First-principles data

With r²SCAN+rVV10 with HSE06 band edges, we obtain for Fm-3m MgS(100) on I-42d CuAlTe2(110) a VBO (MgS − CuAlTe2) of -2.24 eV and a CBO (MgS − CuAlTe2) of -0.518 eV.
Calculations on a film of inverse perovskite K3AuO (110) on α-CaF2 (110) with r²SCAN+rVV10 with HSE06 band edges yield a VBO (K3AuO − CaF2) of 4.18 eV and a CBO (K3AuO − CaF2) of -3.91 eV.
With r²SCAN+rVV10 with HSE06 band edges, we obtain for a film of cubic BaO (100) on tetragonal PrSF (001), coincidence cell 2 (remark: 4f levels left out) a VBO (BaO − PrSF) of 1.37 eV and a CBO (BaO − PrSF) of 2.52 eV.
Calculations on P63/mmc WSe2(0001) on Cmcm YBO3(100) with r²SCAN+rVV10 with HSE06 band edges yield a VBO (WSe2 − YBO3) of 1.82 eV and a CBO (WSe2 − YBO3) of -3.88 eV.
Calculations on a film of cubic HfO2 (110) on cubic PbSe (110), coincidence cell 2 with r²SCAN+rVV10 with HSE06 band edges yield a VBO (HfO2 − PbSe) of -2.81 eV and a CBO (HfO2 − PbSe) of 2.31 eV.
With r²SCAN+rVV10 with HSE06 band edges, we obtain for a film of palmierite-type Ba3V2O8 (0001) on spinel ZnRh2O4 (111) a VBO (Ba3V2O8 − ZnRh2O4) of -2.17 eV and a CBO (Ba3V2O8 − ZnRh2O4) of 0.242 eV.
Calculations on a film of trigonal BiPO4 (0001) on cubic Ge (111) with r²SCAN+rVV10 with HSE06 band edges yield a VBO (BiPO4 − Ge) of -3.38 eV and a CBO (BiPO4 − Ge) of 1.04 eV.
Calculations on I4/mmm K2MgH4(001) on Ia-3 Lu2O3(110) with r²SCAN+rVV10 with HSE06 band edges yield a VBO (K2MgH4 − Lu2O3) of 1.04 eV and a CBO (K2MgH4 − Lu2O3) of -0.0715 eV.
Calculations on a film of hexagonal AgCoO2 (0001) on marcasite-type OsSb2 (010) with r²SCAN+rVV10 with HSE06 band edges yield a VBO (AgCoO2 − OsSb2) of -0.562 eV and a CBO (AgCoO2 − OsSb2) of 1.35 eV.
Calculations on a film of tetragonal CuGaTe2 (110) on orthorhombic AgCuS (010) with r²SCAN+rVV10 with HSE06 band edges yield a VBO (CuGaTe2 − AgCuS) of 0.340 eV and a CBO (CuGaTe2 − AgCuS) of 0.411 eV.
Calculations on P-4m2 Si3Ge(112) [diamond structure (110)] on F-43m SiC(110) with r²SCAN+rVV10 with HSE06 band edges yield a VBO (Si3Ge − SiC) of 1.67 eV and a CBO (Si3Ge − SiC) of 0.269 eV.
Calculations on R-3m KYS2(0001) on Fd-3m Ge(100), fit 2 with r²SCAN+rVV10 with HSE06 band edges yield a VBO (KYS2 − Ge) of -0.551 eV and a CBO (KYS2 − Ge) of 2.03 eV.